Compound  Symmetry  Method  Result
Ti3Au4Sn4  I-42m  DFT (r2SCAN)  11 component of the elastic stiffness tensor in Voigt notation 138 GPa; 12 component of the elastic stiffness tensor in Voigt notation 94.9 GPa; 13 component of the elastic stiffness tensor in Voigt notation 89.8 GPa; 33 component of the elastic stiffness tensor in Voigt notation 133 GPa; 44 component of the elastic stiffness tensor in Voigt notation 48.9 GPa; 66 component of the elastic stiffness tensor in Voigt notation 52.4 GPa
SrZn2O3  Immm  DFT (r2SCAN)  B/G ratio 2.21; longitudinal sound velocity 5.99 km/s; transverse wave speed c_T 3.18 km/s; average sound velocity 3.55 km/s; Debye temperature θ_D 458 K; minimum lattice thermal conductivity 1.3 W/m·K
PbNiMo2O8  P-3m1  r2SCAN+U  depth of the other spin channel's band edge below the valence band maximum 0.14 eV; CBM offset between the two spin channels 0.05 eV
RbCo2MnBr8  R-3  r2SCAN+U+rVV10  net magnetization 0.067 T; spin polarisation at the Fermi level -96 %
Sr2LaCu3O6  P4/mmm  r2SCAN+U  net magnetic moment μ 0.00 μ_B/atom
K2SrMgBr6  P21/c  r2SCAN+rVV10  potassium electric field gradient (V_zz) -0.84 ×10²¹ V/m²; asymmetry parameter of the electric field gradient at K 0.40; modulus of the potassium nuclear quadrupole coupling e²Qq/h 1.22 MHz; highest NQR transition frequency for K 0.625 MHz; strontium electric field gradient (V_zz) 0.73 ×10²¹ V/m²; asymmetry parameter of the electric field gradient at Sr 0.38
Cs2Zn2O3  C2/m  DFT (r2SCAN)  n-type DOS effective mass 0.35 m₀; conduction band effective density of states N_c at 300 K 5.1e+18 cm⁻³; CB1–CB2 separation 1.95 eV; hole effective mass m_h* 2.3 m₀; m*_DOS,h 4.9 m₀; effective density of states for holes at T = 300 K 2.7e+20 cm⁻³
K(H2SO4)(HSO4)  P21/c  DFT (r2SCAN)  energy separation between the two highest valence bands 0.00 eV
MnPt3Ga2  C2/m  DFT (r2SCAN)  Pt–Ga nearest-neighbor distance 2.59 Å; Mn–Pt nearest-neighbor distance 2.70 Å
ordered Rb0.5K1.5AgSb  Pm  r2SCAN+rVV10 shifted to the HSE06 gap  real part of the refractive index at 589 nm with the electric field 38° off the a axis 2.81; RI at 589 nm (along b) 3.61; refractive index at 589 nm at 51° to the c axis 3.68
CaSc4Zn5  P4/mmm  DFT (r2SCAN)  interband ε_2 at 3 eV 11; interband ε_2 at 5 eV 6.2
ErNiSn  Pnma  DFT (r2SCAN)  Ni–Sn nearest-neighbor distance 2.57 Å; Er–Ni nearest-neighbor distance 2.96 Å
Nd5As2O10Cl  C2/m  DFT (r2SCAN)  electron effective mass along c 0.73 m₀; conduction-band effective mass along the bc-plane normal 0.85 m₀; electron effective mass along [010] 0.93 m₀
HoCuSb2  P4/nmm  DFT (r2SCAN)  average QTAIM charge of Ho 1.60 e; average QTAIM charge of Cu -0.10 e; average QTAIM charge of Sb -0.75 e
Cu3Ga4  C2/m  DFT (r2SCAN)  N(E_F) 0.33 per eV per atom
ZrMnGa  Imma  DFT (r2SCAN)  interband ε_2 at 0.5 eV 61; interband ε_2 at 0.75 eV 44; interband ε_2 at 1 eV 31; interband ε_2 at 1.25 eV 24; interband ε_2 at 1.5 eV 21; interband ε_2 at 2 eV 18